{"compound": "orthorhombic RuCuAl", "space_group": "Imma, #74", "system": "under uniaxial strain of -0.5% in the [001] direction", "method": "PBEsol", "mean atomic volume [A^3/atom]": 12.8}
{"compound": "tetragonal LaSb", "space_group": "P4/mmm, #123", "method": "BLYP", "D(E) averaged from about 0.2 eV below to about 0.2 eV above EF [states/eV per atom]": 0.647, "mean magnitude of the group velocity on the Fermi surface [10⁵ m/s]": 3.187}
{"compound": "tetragonal MnCu4Hg5", "space_group": "P4/mmm, #123", "method": "PET-OMat-S (machine-learned potential)", "lowest Γ-point phonon frequency excluding acoustic modes (imaginary reported as negative) [cm^-1]": 32.24}
{"compound": "orthorhombic CoPtNi3Al3", "space_group": "Amm2, #38", "system": "under biaxial strain of +1.5% in the (010) plane", "method": "HSE06", "mean atomic volume [A^3/atom]": 12.1}
{"compound": "rhombohedral Zr3MoSe6", "space_group": "R-3, #148", "method": "r2SCAN", "mean atomic volume [A^3/atom]": 22.6}
{"compound": "monoclinic Cd4ZnSe3STe", "space_group": "C2, #5", "system": "C2 site ordering, fraction of unlike pairs = 40%", "method": "HSE06", "formation energy from the elements [eV per atom]": -0.72}
{"compound": "tetragonal CO2", "space_group": "P42/mnm, #136", "method": "HSE06+D3", "remark": "doubtful", "directionally averaged hole effective mass (harmonic mean) [m_0]": 2.933}
{"compound": "orthorhombic CaN6", "space_group": "Fddd, #70", "method": "SCAN", "conduction-band effective mass [m_0]": 0.83}
{"compound": "MnCr6Al6", "space_group": "Immm", "method": "WC", "D(E) averaged from about 0.4 eV below to about 0.4 eV above EF [states/eV per atom]": 0.821, "largest on-site spin moment [Bohr magnetons]": 3.414}
{"compound": "orthorhombic Ga7P3As3Sb", "space_group": "Imm2, #44", "method": "r2SCAN", "formation energy from the elements [eV per atom]": -0.42}
{"compound": "Sn2TiO4", "space_group": "P42/mbc", "system": "+3% uniaxial strain along [110], other dimensions held", "method": "r2SCAN", "directionally averaged hole effective mass (harmonic mean) [m_0]": 0.934, "energy difference ΔE with respect to the unstrained lattice [meV atom⁻¹]": 4.802, "σ_uniaxial (tensile > 0) [GPa]": 3.607}
{"compound": "monoclinic HfZr2PtSe8", "space_group": "C2/m, #12", "method": "r2SCAN+D3(BJ)", "formation energy from the elements [eV per atom]": -1.22}
{"compound": "rhombohedral Tl4MnSnF12", "space_group": "R-3m, #166", "system": "P = 6 GPa", "method": "LDA", "net spin moment [μB/atom]": 0.17}
{"compound": "rhombohedral TiNbCo4", "space_group": "R3m, #160", "method": "PET-OMat-S (machine-learned potential)", "mean atomic volume [A^3/atom]": 12.4}
{"compound": "In2Te3", "space_group": "Cmc21", "system": "+1% biaxial strain in the (001) plane", "method": "HSE06+D3", "lattice constant a [angstrom]": 4.424, "b lattice parameter [angstrom]": 22.03, "unit cell dimension c [angstrom]": 7.122, "D_calc [g/cc]": 5.859, "mean nearest-neighbour distance [angstrom]": 2.809, "minimum distance from Te to its nearest neighbors [angstrom]": 2.746, "measured": "unstrained In2Te3 (F-43m): density = 5.798 g/cm³ (X-ray)"}
{"compound": "tetragonal SnIn2Se2Te2", "space_group": "I-4m2, #119", "method": "vdW-DF-cx", "formation energy from the elements [eV per atom]": -0.28}